Calculated properties

monoclinic cesium mercury chromium chloride Cs₄HgCrCl₈ (space group No. 12)
functional: r2SCAN+U
ΔHf: -1.80 eV atom⁻¹

monoclinic strontium mercury tungsten oxide Sr₂HgWO₆ (space group No. 14)
functional: hybrid DFT (HSE06)
theoretical band gap Eg: 3.18 eV